Calculated properties

Crystal & Case & Method & net spin magnetization integrated over the cell [μ_B] & Largest single-site spin moment (m_max) [μ_B] \\
\hline
nickel(II) orthosilicate spinel & Rh substituting for Ni, 1/16 substitution & PBEsol & 29 & 1.555 \\